| Formula | Symmetry | Case | Theory | Remark | Calculated bandgap energy [eV] | experiment |
|---|---|---|---|---|---|---|
| AgAlGeS<sub>4</sub> | #82 | - | WC | - | 1.8 | - |
| Sn2Ge2SSe3 | Pm | - | DFT-HSE06 | - | 1.2 | - |
| LaAu<sub>2</sub>Zn<sub>2</sub>B | #123 | at the lattice parameters of LaRh<sub>2</sub>Zn<sub>2</sub>B | HSE12s | - | 0.0 | - |
| AgMn<sub>2</sub>GaSe<sub>4</sub> | #121 | at the lattice parameters of AgCd<sub>2</sub>GaSe<sub>4</sub> | GW (G₀W₀@HSE06) | - | 1.8 | - |
| epsilon-iron monosilicide | #198 | ε<sub>biax</sub> = +2% in the (001) plane | HSE12 | doubtful: the k-points may have missed a band edge, or a crossing of bands | 2.0 | unstrained FeSi (B20, P213): band gap 0.05 eV (at low temperature, approximate) |
| ordered GaP<sub>0.25</sub>As<sub>0.25</sub>Sb<sub>0.5</sub> | #25 | -0.75% axial strain in the [010] direction | DFT-PBEsol | - | 0.0 | - |
| α-GeTe | R3m | +1% uniaxial strain along [1-100], other dimensions held | DFT-HSE06 | - | 0.7 | unstrained GeTe (R3m): optical gap 0.8 eV (crystalline, approximate absorption edge, probably Burstein-shifted above the true gap) |
| Pb2SSeTe2 | C2 | - | DFT-HSE06 | doubtful: the k-points may have missed a band edge, or a crossing of bands | 0.2 | - |